low-density a-InGaZnO$_{4}$ (ρ = 5.53 g/cm³), O atom (bonded to 1 In, 1 Ga and 1 Zn; 2.63 Å from the defect) at an O vacancy holding one H (charge +1; as H on metal; the missing O was bonded to 2 In, 1 Ga and 1 Zn; nearest metals Ga at 1.8 Å, In at 2.2 Å, In at 2.6 Å, Zn at 3.6 Å and Zn at 3.7 Å) by DFT-r2SCAN (remark: not checked against measurements; a learned potential made the glass; includes a lasting rearrangement of the glass; without the cell's charged background, about 0.2 eV higher per unit of positive charge; with the core hole its sign may differ) → initial-state contribution to the O 1s binding energy shift from the average over O atoms in the defect-free film -0.10 eV, O 1s binding energy shift in the initial-state approximation, relative to the same atom without the defect 0.10 eV